Task: estimate the MACE-MPA-0 (machine-learned potential) result for Ir2RhCo4Ni (P4/mmm).
Answer: elastic constant C$_{44}$ 165.1 GPa, Poisson's ratio (Voigt–Reuss–Hill average) 0.264, polycrystalline longitudinal sound velocity 5.692 km s⁻¹, v$_{t}$ (polycrystal) 3.224 km s⁻¹ and θ$_{D}$ from the mean sound velocity 460.5 K

Task: estimate the DFT (LDA) result for BaMgTe$_{2}$ (P4/mmm, No. 123).
Answer: elastic constant C$_{44}$ 10.93 GPa, Poisson's ratio (Voigt–Reuss–Hill average) 0.287, polycrystalline longitudinal sound velocity 3.595 km s⁻¹, v$_{t}$ (polycrystal) 1.963 km s⁻¹ and θ$_{D}$ from the mean sound velocity 200.2 K

Task: estimate the MACE-MPA-0 (machine-learned potential) result for TaCo$_{4}$Al$_{5}$ (P4/mmm, No. 123).
Answer: elastic constant C$_{44}$ 136.7 GPa, Poisson's ratio (Voigt–Reuss–Hill average) 0.269, polycrystalline longitudinal sound velocity 6.683 km s⁻¹, v$_{t}$ (polycrystal) 3.758 km s⁻¹ and θ$_{D}$ from the mean sound velocity 535.5 K

Task: estimate the SevenNet-0 (machine-learned potential) result for MgInAlSe$_{4}$ (I$\bar{4}$, No. 82).
Answer: elastic constant C$_{44}$ 21.84 GPa, Poisson's ratio (Voigt–Reuss–Hill average) 0.270, polycrystalline longitudinal sound velocity 3.406 km s⁻¹, v$_{t}$ (polycrystal) 1.912 km s⁻¹ and θ$_{D}$ from the mean sound velocity 208.2 K

Task: estimate the MACE-MPA-0 (machine-learned potential) result for Nb$_{2}$VCr (P4/mmm, No. 123).
Answer: elastic constant C$_{44}$ 8.79 GPa, Poisson's ratio (Voigt–Reuss–Hill average) 0.431, polycrystalline longitudinal sound velocity 5.468 km s⁻¹, v$_{t}$ (polycrystal) 1.902 km s⁻¹ and θ$_{D}$ from the mean sound velocity 258.8 K

Task: estimate the PET-OMat-S (machine-learned potential) result for GaCoF$_{6}$ (R$\bar{3}$, No. 148).
Answer: elastic constant C$_{44}$ 51.16 GPa, Poisson's ratio (Voigt–Reuss–Hill average) 0.121, polycrystalline longitudinal sound velocity 4.442 km s⁻¹, v$_{t}$ (polycrystal) 2.917 km s⁻¹ and θ$_{D}$ from the mean sound velocity 410.0 K

Task: estimate the vdW-DF-cx result for MgGeS2 (P4/mmm).
Answer: elastic constant C$_{44}$ 33.88 GPa, Poisson's ratio (Voigt–Reuss–Hill average) 0.216, polycrystalline longitudinal sound velocity 6.184 km s⁻¹, v$_{t}$ (polycrystal) 3.721 km s⁻¹ and θ$_{D}$ from the mean sound velocity 458.7 K

Q: What does DFT-HSE06 give for CaPdPO$_{6}$ (P312, No. 149)?
A: The elastic constant C$_{44}$ is 48.62 GPa, the Poisson's ratio (Voigt–Reuss–Hill average) is 0.287, the polycrystalline longitudinal sound velocity is 7.035 km s⁻¹, the v$_{t}$ (polycrystal) is 3.846 km s⁻¹ and the θ$_{D}$ from the mean sound velocity is 568.1 K.

Task: estimate the PET-OMat-S (machine-learned potential) result for UCu$_{2}$Si$_{2}$ (P4/nmm, No. 129).
Answer: elastic constant C$_{44}$ 62.85 GPa, Poisson's ratio (Voigt–Reuss–Hill average) 0.305, polycrystalline longitudinal sound velocity 4.652 km s⁻¹, v$_{t}$ (polycrystal) 2.465 km s⁻¹ and θ$_{D}$ from the mean sound velocity 327.1 K

Q: What does DFT-PBEsol give for Ti$_{4}$IrRh$_{3}$As$_{4}$ (P$\bar{4}$3m, No. 215)?
A: The elastic constant C$_{44}$ is 77.82 GPa, the Poisson's ratio (Voigt–Reuss–Hill average) is 0.343, the polycrystalline longitudinal sound velocity is 5.591 km s⁻¹, the v$_{t}$ (polycrystal) is 2.732 km s⁻¹ and the θ$_{D}$ from the mean sound velocity is 358.4 K.

Q: What does DFT-HSE06 give for Rh7Co (Fm-3m) (remark: not the ground state)?
A: The elastic constant C$_{44}$ is 189.6 GPa, the max. atomic spin moment m$_{s}$ is 2.515 μB, the Poisson's ratio (Voigt–Reuss–Hill average) is 0.256, the polycrystalline longitudinal sound velocity is 6.231 km s⁻¹, the v$_{t}$ (polycrystal) is 3.569 km s⁻¹ and the θ$_{D}$ from the mean sound velocity is 496.3 K.

Q: What does PET-OMAD-S (machine-learned potential) give for YZrPt2 (P4/mmm)?
A: The elastic constant C$_{44}$ is 30.57 GPa, the Poisson's ratio (Voigt–Reuss–Hill average) is 0.375, the polycrystalline longitudinal sound velocity is 3.778 km s⁻¹, the v$_{t}$ (polycrystal) is 1.690 km s⁻¹ and the θ$_{D}$ from the mean sound velocity is 210.8 K.

Task: estimate the DFT-r2SCAN result for B1 YSe.
Answer: elastic constant C$_{44}$ 17.30 GPa, Poisson's ratio (Voigt–Reuss–Hill average) 0.311, polycrystalline longitudinal sound velocity 4.790 km s⁻¹, v$_{t}$ (polycrystal) 2.506 km s⁻¹ and θ$_{D}$ from the mean sound velocity 289.9 K

Task: estimate the PET-OMat-S (machine-learned potential) result for Co3Ge2S2 (R-3m).
Answer: elastic constant C$_{44}$ 71.06 GPa, Poisson's ratio (Voigt–Reuss–Hill average) 0.252, polycrystalline longitudinal sound velocity 5.420 km s⁻¹, v$_{t}$ (polycrystal) 3.122 km s⁻¹ and θ$_{D}$ from the mean sound velocity 428.8 K

Task: estimate the PET-OMat-S (machine-learned potential) result for W$_{2}$IrPtNi$_{2}$ (P4mm, No. 99) (lattice parameters set to W$_{2}$CoPtNi$_{2}$ values).
Answer: elastic constant C$_{44}$ 175.0 GPa, Poisson's ratio (Voigt–Reuss–Hill average) 0.325, polycrystalline longitudinal sound velocity 5.253 km s⁻¹, v$_{t}$ (polycrystal) 2.678 km s⁻¹ and θ$_{D}$ from the mean sound velocity 376.8 K

Q: What does MACE-MPA-0 (machine-learned potential) give for Ni3AlS4 (I-42m)?
A: The elastic constant C$_{44}$ is 31.39 GPa, the Poisson's ratio (Voigt–Reuss–Hill average) is 0.388, the polycrystalline longitudinal sound velocity is 5.293 km s⁻¹, the v$_{t}$ (polycrystal) is 2.267 km s⁻¹ and the θ$_{D}$ from the mean sound velocity is 296.5 K.

Task: estimate the HSE03 result for LaSr$_{3}$Pd (I4mm, No. 107).
Answer: elastic constant C$_{44}$ 11.56 GPa, Poisson's ratio (Voigt–Reuss–Hill average) 0.245, polycrystalline longitudinal sound velocity 2.890 km s⁻¹, v$_{t}$ (polycrystal) 1.680 km s⁻¹ and θ$_{D}$ from the mean sound velocity 156.2 K

Task: estimate the MACE-MPA-0 (machine-learned potential) result for PtNi2Si4 (R-3m).
Answer: elastic constant C$_{44}$ 82.69 GPa, Poisson's ratio (Voigt–Reuss–Hill average) 0.338, polycrystalline longitudinal sound velocity 5.864 km s⁻¹, v$_{t}$ (polycrystal) 2.902 km s⁻¹ and θ$_{D}$ from the mean sound velocity 403.0 K

Task: estimate the DFT-r2SCAN result for Chevrel-phase Mo$_{3}$Te$_{4}$.
Answer: elastic constant C$_{44}$ 28.29 GPa, Poisson's ratio (Voigt–Reuss–Hill average) 0.322, polycrystalline longitudinal sound velocity 2.778 km s⁻¹, v$_{t}$ (polycrystal) 1.422 km s⁻¹ and θ$_{D}$ from the mean sound velocity 159.3 K

Q: What does DFT (LDA) give for Heusler TiFe$_{2}$Sn (Fm$\bar{3}$m, No. 225)?
A: The elastic constant C$_{44}$ is 118.6 GPa, the Poisson's ratio (Voigt–Reuss–Hill average) is 0.273, the polycrystalline longitudinal sound velocity is 6.522 km s⁻¹, the v$_{t}$ (polycrystal) is 3.646 km s⁻¹ and the θ$_{D}$ from the mean sound velocity is 515.3 K.

Q: What does DFT-HSE06 give for B2 PdCu?
A: The elastic constant C$_{44}$ is 97.85 GPa and the Poisson's ratio (Voigt–Reuss–Hill average) is 0.353.

Task: estimate the MACE-MPA-0 (machine-learned potential) result for Ru$_{4}$CuAl$_{5}$ (P4/mmm, No. 123).
Answer: elastic constant C$_{44}$ 101.0 GPa, Poisson's ratio (Voigt–Reuss–Hill average) 0.245, polycrystalline longitudinal sound velocity 6.481 km s⁻¹, v$_{t}$ (polycrystal) 3.765 km s⁻¹ and θ$_{D}$ from the mean sound velocity 521.8 K

Q: What does PET-OMat-S (machine-learned potential) give for ReFe$_{6}$Ge$_{6}$ (P6/mmm, No. 191)?
A: The elastic constant C$_{44}$ is 68.80 GPa, the Poisson's ratio (Voigt–Reuss–Hill average) is 0.256, the polycrystalline longitudinal sound velocity is 4.803 km s⁻¹, the v$_{t}$ (polycrystal) is 2.752 km s⁻¹ and the θ$_{D}$ from the mean sound velocity is 383.5 K.

Task: estimate the SevenNet-l3i5 (machine-learned potential) result for Mn$_{2}$FeZn$_{3}$ (P4/mmm, No. 123) (remark: not the ground state).
Answer: elastic constant C$_{44}$ 67.14 GPa, Γ-point frequency of the computational cell's topmost phonon branch 277.9 cm⁻¹, Poisson's ratio (Voigt–Reuss–Hill average) 0.324, polycrystalline longitudinal sound velocity 4.706 km s⁻¹, v$_{t}$ (polycrystal) 2.402 km s⁻¹ and θ$_{D}$ from the mean sound velocity 336.9 K

Q: What does MACE-MPA-0 (machine-learned potential) give for Zr$_{5}$Ge (P$\bar{6}$2m, No. 189)?
A: The elastic constant C$_{44}$ is 42.67 GPa, the Poisson's ratio (Voigt–Reuss–Hill average) is 0.415, the polycrystalline longitudinal sound velocity is 4.413 km s⁻¹, the v$_{t}$ (polycrystal) is 1.682 km s⁻¹ and the θ$_{D}$ from the mean sound velocity is 204.3 K.

Q: What does PET-OMat-S (machine-learned potential) give for Pb$_{3}$Cd$_{2}$Se$_{2}$Te$_{3}$ (R3m, No. 160)?
A: The elastic constant C$_{44}$ is 16.70 GPa, the Poisson's ratio (Voigt–Reuss–Hill average) is 0.347, the polycrystalline longitudinal sound velocity is 2.920 km s⁻¹, the v$_{t}$ (polycrystal) is 1.412 km s⁻¹ and the θ$_{D}$ from the mean sound velocity is 151.2 K.

Q: What does PET-OMat-S (machine-learned potential) give for WCrSi3C5 (P3m1)?
A: The elastic constant C$_{44}$ is 75.55 GPa, the Poisson's ratio (Voigt–Reuss–Hill average) is 0.271, the polycrystalline longitudinal sound velocity is 7.551 km s⁻¹, the v$_{t}$ (polycrystal) is 4.231 km s⁻¹ and the θ$_{D}$ from the mean sound velocity is 627.3 K.

Task: estimate the PET-MAD-S 1.6 (machine-learned potential) result for Ta$_{4}$Ti$_{3}$ (P6/mmm, No. 191) (remark: doubtful: the cell is unstable against strain in DFT).
Answer: elastic constant C$_{44}$ 4.68 GPa, Poisson's ratio (Voigt–Reuss–Hill average) 0.414, polycrystalline longitudinal sound velocity 3.851 km s⁻¹, v$_{t}$ (polycrystal) 1.476 km s⁻¹ and θ$_{D}$ from the mean sound velocity 191.3 K

Task: estimate the DFT-PBEsol result for IrCo$_{6}$Pt (P$\bar{6}$m2, No. 187).
Answer: elastic constant C$_{44}$ 110.7 GPa, Poisson's ratio (Voigt–Reuss–Hill average) 0.296, polycrystalline longitudinal sound velocity 5.432 km s⁻¹, v$_{t}$ (polycrystal) 2.923 km s⁻¹ and θ$_{D}$ from the mean sound velocity 430.1 K

Task: estimate the PET-OMat-S (machine-learned potential) result for Fe$_{3}$Co$_{5}$Pd$_{2}$ (P3m1, No. 156).
Answer: elastic constant C$_{44}$ 34.62 GPa, Poisson's ratio (Voigt–Reuss–Hill average) 0.238, polycrystalline longitudinal sound velocity 3.776 km s⁻¹, v$_{t}$ (polycrystal) 2.214 km s⁻¹ and θ$_{D}$ from the mean sound velocity 317.9 K

Q: What does SevenNet-l3i5 (machine-learned potential) give for Ti$_{2}$FeIrCo$_{2}$Al$_{2}$ (P$\bar{4}$m2, No. 115)?
A: The elastic constant C$_{44}$ is 82.85 GPa, the Poisson's ratio (Voigt–Reuss–Hill average) is 0.352, the polycrystalline longitudinal sound velocity is 6.055 km s⁻¹, the v$_{t}$ (polycrystal) is 2.893 km s⁻¹ and the θ$_{D}$ from the mean sound velocity is 412.6 K.

Task: estimate the SevenNet-0 (machine-learned potential) result for Sc$_{5}$Bi$_{4}$S (I4/mmm, No. 139).
Answer: elastic constant C$_{44}$ 10.86 GPa and Poisson's ratio (Voigt–Reuss–Hill average) 0.370